Calculated properties

r2SCAN meta-GGA predicts that CuKO2Rb4Se in P4/mmm, No. 123 has a volume per atom of 30.6 Å³ per atom.

r2SCAN meta-GGA predicts that AuSbSr2 in Fm-3m, No. 225 has a volume per atom of 30.6 Å³ per atom.